First-principles data

## Ge4SSe3 (#7), Cl_Se (site 2 of 3), 1-in-12 replacement
BEEF-vdW results
remark: doubtful: it includes the strain energy of another functional's geometry
ΔE_sub: 0.30 eV

## Ag2In2GeO6 (C2/m), N substituting for O (4-fold site), 1 in 18
HSE06 results
remark: doubtful: it includes the strain energy of another functional's geometry
ΔE_sub: 4.95 eV

## Sc2TiO5 (Cmc21), Hf substituting for Sc (site 1 of 2), 1 in 12
PBEsol results
remark: doubtful
ΔE_sub: 0.77 eV

## Al2In2PSb3 (#1), Bi_Sb (site 2 of 3), 1-in-12 replacement
LDA results
remark: doubtful: it includes the strain energy of another functional's geometry
ΔE_sub: 0.47 eV

## AsGa3PSb (#115), Bi_As, 1-in-4 replacement
HSE06 results
remark: doubtful: it includes the strain energy of another functional's geometry
ΔE_sub: 1.14 eV

## Al3As8Ga2In3 (#16), Mg_In (site 2 of 3), 1-in-6 replacement
PBEsol results
ΔE_sub: 0.08 eV

## B2 AlRu, Zr_Al, 1-in-16 replacement
r2SCAN results
ΔE_sub: -0.07 eV

## AuIn5La (#123), Pb_In (12-fold site), 1-in-20 replacement
r2SCAN results
remark: doubtful
ΔE_sub: 0.14 eV

## Co2Fe4Ni5Pt5 (#38), Ga_Pt (next to 2 Co, 4 Fe, 2 Ni and 4 Pt), 1-in-10 replacement
PBEsol results
ΔE_sub: -0.58 eV

## CuAl2-type FeGe2, As_Ge, 1-in-16 replacement
HSE06 results
remark: doubtful: it includes the strain energy of another functional's geometry
ΔE_sub: -0.11 eV

## GeSi12C (R3m), In substituting for Ge, 1 in 4
HSE06 results
remark: doubtful: it includes the strain energy of another functional's geometry
ΔE_sub: 1.67 eV

## Ba2RhAgN (P4/mmm), Au substituting for Ag, 1 in 6
r2SCAN results
ΔE_sub: -1.06 eV